Computed values

- Ca₂TaNbO₇ in Cm, no. 8: DFT-PBEsol ⟨ε_∞⟩ 3.526, n_avg (long-wavelength limit, mean over directions) 1.878